DFT results

Formula; Case; Functional; Remark; Result
bare TiN(100); "reaction HfCl4 → HfCl4* (between the inhibitors) at a full inhibitor layer of acetylacetone (enol) (bound by Hacac → C5H7O2* + ½ H2; 3.4 per nm²), less one molecule per cell,, 1.78 nm² cell, gas at 10 Pa"; transition-state theory on rev-vdW-DF2//r2SCAN+rVV10; "not checked against measurements; from a constrained structure, not a true saddle; the top may be a constrained point on the way into the layer; with estimated vibrations"; "log10 of the net turnover frequency in s⁻¹ at 150 °C, neglecting competing reactions 4.2; log10 of the net turnover frequency in s⁻¹ at 250 °C, neglecting competing reactions 2.5; log10 of the net turnover frequency in s⁻¹ at 350 °C, neglecting competing reactions 0.1"
amorphous SiO2 with 4.1 Si-CH3 groups/nm²; reaction HfCl4 → HfCl3* + Cl*, at a gas pressure of 10 Pa, in a 1.45 nm² simulation cell; transition-state theory on ωB97M-V//r2SCAN+rVV10; "r2SCAN+rVV10 missed its lab check on sticking probabilities; an unconfirmed saddle; may include the release of crowding strain; one patch of a glass that a learned potential made; the slab may have a lower form; with estimated vibrations"; "log10 of the net turnover frequency in s⁻¹ at 150 °C, neglecting competing reactions -11.8; log10 of the net turnover frequency in s⁻¹ at 250 °C, neglecting competing reactions -9.5; log10 of the net turnover frequency in s⁻¹ at 350 °C, neglecting competing reactions -7.9; log10 of the net turnover frequency in s⁻¹ at 450 °C, neglecting competing reactions -6.7"
bare (111) face of platinum; "reaction MoCl5 → MoCl4* + Cl* at a full inhibitor layer of ethanol (bound by EtOH → C2H5O* + ½ H2; 4.2 per nm²), less one molecule per cell,, at a gas pressure of 10 Pa, in a 1.67 nm² simulation cell"; transition-state theory on rev-vdW-DF2//r2SCAN+rVV10; "not checked against measurements; from a constrained structure, not a true saddle; the inhibitors move aside, over an unknown barrier; the product can fall back, so it assumes a further step that takes 1 s; with estimated vibrations"; "log10 of the net turnover frequency in s⁻¹ at 250 °C, neglecting competing reactions -3.5; log10 of the net turnover frequency in s⁻¹ at 400 °C, neglecting competing reactions -5.8; log10 of the net turnover frequency in s⁻¹ at 550 °C, neglecting competing reactions -7.2"
amorphous WO3 slab with a surface OH density of 4.1 per nm², modeling the native oxide on tungsten; "reaction [C2H3O2]* + Ru(tmm)(CO)3 → [C2H3O2]Ru(tmm)(CO)2* + CO (Ru(tmm)(CO)3 = tricarbonyl(trimethylenemethane)ruthenium) at a full inhibitor layer of acetic acid (bound by AcOH + OH* → C2H3O2* + H2O; 3.4 per nm²), less one molecule per cell,, at a gas pressure of 10 Pa, in a 1.46 nm² simulation cell"; transition-state theory on rev-vdW-DF2//r2SCAN+rVV10; "not checked against measurements; an unconfirmed saddle; one patch of a glass that a learned potential made; with estimated vibrations"; "log10 of the net turnover frequency in s⁻¹ at 150 °C, neglecting competing reactions -17.4; log10 of the net turnover frequency in s⁻¹ at 250 °C, neglecting competing reactions -14.2; log10 of the net turnover frequency in s⁻¹ at 350 °C, neglecting competing reactions -12.0"
amorphous HfO2 with 6.7 OH per nm²; "reaction O-H* + HfCp(NMe2)3 → O-Hf(C5H5)(NMe2)2* + HNMe2 (HfCp(NMe2)3 = (cyclopentadienyl)tris(dimethylamido)hafnium) at a full inhibitor layer of 1,3-dimethylimidazol-2-ylidene (bound by IMe + H* → C5H9N2*; 0.8 per nm²), 1.19 nm² cell, gas at 10 Pa"; transition-state theory on rev-vdW-DF2//r2SCAN+rVV10; "not checked against measurements; from a constrained structure, not a true saddle; one patch of a glass that a learned potential made; the rate leaves out the wait in a deeper state, so may be far too fast; the top may be a constrained point on the way into the layer; with estimated vibrations"; "log10 of the net turnover frequency in s⁻¹ at 150 °C, neglecting competing reactions 0.3; log10 of the net turnover frequency in s⁻¹ at 250 °C, neglecting competing reactions -1.1; log10 of the net turnover frequency in s⁻¹ at 350 °C, neglecting competing reactions -2.1"
bare (110) face of tungsten; "reaction Hf(NMe2)4 → Hf(NMe2)3* + NMe2* (Hf(NMe2)4 = tetrakis(dimethylamido)hafnium) at a full inhibitor layer of acetic acid (bound by AcOH → C2H3O2* + ½ H2; 7.4 per nm²), less one molecule per cell,, at a gas pressure of 10 Pa, in a 1.48 nm² simulation cell"; transition-state theory on rev-vdW-DF2//r2SCAN+rVV10; "not checked against measurements; from a constrained structure, not a true saddle; the final products' energy is unknown; the inhibitors move aside, over an unknown barrier; with estimated vibrations"; "log10 of the net turnover frequency in s⁻¹ at 150 °C, neglecting competing reactions -51.0; log10 of the net turnover frequency in s⁻¹ at 250 °C, neglecting competing reactions -42.6; log10 of the net turnover frequency in s⁻¹ at 350 °C, neglecting competing reactions -36.9"
bare (0001) face of ruthenium; reaction thiophene → C4H4S* (with its ring open), at a gas pressure of 10 Pa, in a 1.01 nm² simulation cell; transition-state theory on optB88-vdW//r2SCAN+rVV10; r2SCAN+rVV10 missed its lab check on sticking probabilities; "log10 of the net turnover frequency in s⁻¹ at 150 °C, neglecting competing reactions 4.4; log10 of the net turnover frequency in s⁻¹ at 250 °C, neglecting competing reactions 4.4; log10 of the net turnover frequency in s⁻¹ at 350 °C, neglecting competing reactions 4.4; log10 of the net turnover frequency in s⁻¹ at 450 °C, neglecting competing reactions 4.3"
amorphous Al2O3 with 7.2 OH per nm²; "reaction C2H5O* + H2 → C2H6O + H* at a full inhibitor layer of iodoethane (bound by EtI + H* → C2H5* + HI; 4.5 per nm²), 1.11 nm² cell, gas at 10 Pa"; transition-state theory on optB88-vdW//r2SCAN+rVV10; "r2SCAN+rVV10 missed its lab check on layers' densities and losses; a lower path may exist; one patch of a glass that a learned potential made; the slab has a lower form"; "log10 of the net turnover frequency in s⁻¹ at 150 °C, neglecting competing reactions -19.1; log10 of the net turnover frequency in s⁻¹ at 250 °C, neglecting competing reactions -14.4; log10 of the net turnover frequency in s⁻¹ at 350 °C, neglecting competing reactions -11.6; log10 of the net turnover frequency in s⁻¹ at 450 °C, neglecting competing reactions -9.7"
a-Ta2O5 (4.7 OH/nm²); "reaction [C4H9S]* + HfCl4 → Cl* + [C4H9S]HfCl3* at a full inhibitor layer of butanethiol (bound by BuSH + OH* → C4H9S* + H2O; 3.1 per nm²), less one molecule per cell,, at a gas pressure of 10 Pa, in a 1.27 nm² simulation cell"; transition-state theory on optB88-vdW//r2SCAN+rVV10; "not checked against measurements; an unconfirmed saddle; one patch of a glass that a learned potential made; the product can fall back, so it assumes a further step that takes 1 s; the slab has a lower form; with estimated vibrations"; "log10 of the net turnover frequency in s⁻¹ at 150 °C, neglecting competing reactions -0.4; log10 of the net turnover frequency in s⁻¹ at 250 °C, neglecting competing reactions -0.3; log10 of the net turnover frequency in s⁻¹ at 350 °C, neglecting competing reactions -0.3"
monoclinic ZrO2(-111), hydroxylated (4.5 bridging OH per nm²); reaction Hf(MeCp)2Me2 → Hf(MeCp)2Me* + Me* (Hf(MeCp)2Me2 = dimethylbis(methylcyclopentadienyl)hafnium), at a gas pressure of 10 Pa, in a 1.33 nm² simulation cell; transition-state theory on optB88-vdW//r2SCAN+rVV10; "r2SCAN+rVV10 missed its lab check on sticking probabilities; the product can fall back, so it assumes a further step that takes 1 s; with estimated vibrations"; "log10 of the net turnover frequency in s⁻¹ at 150 °C, neglecting competing reactions 0.9; log10 of the net turnover frequency in s⁻¹ at 250 °C, neglecting competing reactions -2.1; log10 of the net turnover frequency in s⁻¹ at 350 °C, neglecting competing reactions -4.2; log10 of the net turnover frequency in s⁻¹ at 450 °C, neglecting competing reactions -5.7"
bare Mo(110); "reaction HfCl4 → HfCl4* (between the inhibitors) at a full inhibitor layer of 3-hexyne (bound by hexyne → C6H9* + ½ H2; 3.3 per nm²), less one molecule per cell,, 1.54 nm² cell, gas at 10 Pa"; transition-state theory on optB88-vdW//r2SCAN+rVV10; "not checked against measurements; from a constrained structure, not a true saddle; the top may be a constrained point on the way into the layer; with estimated vibrations"; "log10 of the net turnover frequency in s⁻¹ at 150 °C, neglecting competing reactions 1.4; log10 of the net turnover frequency in s⁻¹ at 250 °C, neglecting competing reactions 1.1; log10 of the net turnover frequency in s⁻¹ at 350 °C, neglecting competing reactions -0.4"
amorphous Si3N4 with 4.3 NH2 and 4.3 NH per nm²; "reaction Mo(CO)6 → MoC6O6(NH2)* (in which the surface's Si-N bond parts, with what it took from the surface in brackets) at a full inhibitor layer of acetylacetone (enol) (bound by Hacac + NH2* → C5H7O2* + NH3; 3.4 per nm²), less one molecule per cell,, 1.16 nm² cell, gas at 10 Pa"; transition-state theory on optB88-vdW//r2SCAN+rVV10; "not checked against measurements; an unconfirmed saddle; its edge-sharing tetrahedra may be unusually reactive; one patch of a glass that a learned potential made; the product can fall back, so it assumes a further step that takes 1 s; the slab has a lower form; with estimated vibrations"; "log10 of the net turnover frequency in s⁻¹ at 150 °C, neglecting competing reactions -13.7; log10 of the net turnover frequency in s⁻¹ at 250 °C, neglecting competing reactions -13.6; log10 of the net turnover frequency in s⁻¹ at 350 °C, neglecting competing reactions -13.6"
bare (111) face of copper; "reaction Zr(NMe2)4 → Zr(NMe2)3* + NMe2* (Zr(NMe2)4 = tetrakis(dimethylamido)zirconium) at a full inhibitor layer of acetylacetone (enol) (bound by Hacac → C5H7O2* + ½ H2; 2.7 per nm²), less one molecule per cell,, at a gas pressure of 10 Pa, in a 1.48 nm² simulation cell"; transition-state theory on r2SCAN+rVV10; "not checked against measurements; the inhibitors move aside, over an unknown barrier; the product can fall back, so it assumes a further step that takes 1 s; with estimated vibrations"; "log10 of the net turnover frequency in s⁻¹ at 150 °C, neglecting competing reactions -7.6; log10 of the net turnover frequency in s⁻¹ at 250 °C, neglecting competing reactions -9.5; log10 of the net turnover frequency in s⁻¹ at 350 °C, neglecting competing reactions -10.8"